[r2SCAN meta-GGA] Sc6RuSe2 (P-62m), at 3 GPa: lattice constant a = 7.372 Å, lattice constant c = 3.717 Å, density = 5.019 g/cm³, mean distance to the nearest neighbour = 2.761 Å, shortest distance from Ru to its first shell of neighbours = 2.612 Å, longest distance from Ru to its first shell of neighbours = 2.612 Å
[TASK] SrPbSCl2 (P2/m): mean electron effective mass = 0.61 electron masses
[DFT-LDA] tungsten oxytetrabromide (I4), (001) in-plane biaxial strain of -1.5% (remark: doubtful): volume = 22.9 Å³ per atom
[PET-OMat-S (machine-learned potential)] Sc2ZnS (Cmcm): lowest optical phonon at the zone centre (negative if imaginary) = 87.15 cm⁻¹